Calculated properties

cesium barium manganese bromide (Cs₂BaMnBr₆) [P3̄m1] by rSCAN → maximum site-projected spin moment 4.561 μB
barium lead lutetium oxide (BaPbLu₄O₈) [Amm2], under biaxial strain of -3% in the (001) plane by r2SCAN meta-GGA → V/N 14.2 Å³ per atom
NaTaOCl₄ [C2], under biaxial strain of -0.8% in the (100) plane by rVV10 → lowest Γ-point phonon frequency excluding acoustic modes (imaginary reported as negative) 29.43 cm⁻¹
Pb₅SnS₂Te₄ [Pm], under biaxial strain of -2.4% in the (100) plane by PET-OMAD-S (machine-learned potential) → strain energy Es 5.959 meV/atom, average in-plane normal stress (+ tensile, − compressive) -1.402 GPa
Lu₄N₂O₃ [C2/m], with the lattice vectors of La₄N₂O₃ by DSH+SOC → calculated smallest valence-to-conduction band gap at the same k-point 3.607 eV
ordered Ga₀.₂Al₀.₈P₀.₄As₀.₆ [I4̄m2] by DFT (PBEsol) (remark: without LO-TO splitting) → top zone-centre optical mode 429 cm⁻¹
calcium oxide (CaO₂) [C2/c], under biaxial strain of -4.5% in the (001) plane by r2SCAN meta-GGA → calculated band gap 3.55 eV
Mg2SnGeO6 [C2/m] by DFT (PBEsol) → ⟨ε∞⟩ 4.150, static refractive index n(0) averaged over directions 2.037
Sc-Co-Pt-Ag compound Sc₂CoPt₃Ag₂ [Fmmm] by DFT-LDA (remark: doubtful: it includes the strain energy of another functional's geometry) → formation energy -0.62 eV atom⁻¹
yttrium rhodium lead silicide (Y₄Rh₄Pb₃Si) [I4mm] by DFT (PBEsol) → V/N 21.5 Å³ per atom
magnesium gold gallium selenide (Mg₂AuGaSe₄) [I4̄2m] by PET-OMat-S+D3(BJ) (machine-learned potential) → lowest Γ-point phonon frequency excluding acoustic modes (imaginary reported as negative) 14.23 cm⁻¹
cesium lithium zinc telluride (CsLiZnTe₂) [I4̄m2] by HSE06 hybrid DFT → electron band mass 0.20 m_0